| compound | space group | functional | result |
|---|---|---|---|
| CsEu(SeO4)2 | R-3 | r²SCAN | mean Bader charge on cesium atoms 0.92 e; mean Bader charge on europium atoms 2.24 e; mean Bader charge on selenium atoms 2.99 e; mean Bader charge on oxygen atoms -1.14 e |
| CePr3Pm2N6 | C2/m | r²SCAN | mean Bader charge on cerium atoms 1.92 e; mean Bader charge on praseodymium atoms 1.78 e; mean Bader charge on promethium atoms 1.81 e; mean Bader charge on nitrogen atoms -1.81 e |
| Cu15Ga4Si | P4/mmm | r²SCAN | mean Bader charge on copper atoms -0.07 e; mean Bader charge on gallium atoms 0.25 e; mean Bader charge on silicon atoms 0.02 e |
| Nb2Cr | I4/mmm | r²SCAN | mean Bader charge on niobium atoms 0.17 e; mean Bader charge on chromium atoms -0.35 e |
| stannite Cu2HgSiTe4 | I-42m | r2SCAN+rVV10 | mean Bader charge on copper atoms 0.21 e; mean Bader charge on mercury atoms 0.15 e; mean Bader charge on silicon atoms 0.79 e; mean Bader charge on tellurium atoms -0.34 e |
| Rb3CeSm3S8 | R-3m | r2SCAN+rVV10 | mean Bader charge on rubidium atoms 0.82 e; mean Bader charge on cerium atoms 1.97 e; mean Bader charge on samarium atoms 1.96 e; mean Bader charge on sulfur atoms -1.29 e |
| Na6HF5 | C2/m | r²SCAN | mean Bader charge on sodium atoms 0.88 e; mean Bader charge on hydrogen atoms -0.79 e; mean Bader charge on fluorine atoms -0.90 e |
| RuPd7Pt4 | P-3m1 | r²SCAN | mean Bader charge on ruthenium atoms 0.19 e; mean Bader charge on palladium atoms 0.04 e; mean Bader charge on platinum atoms -0.12 e |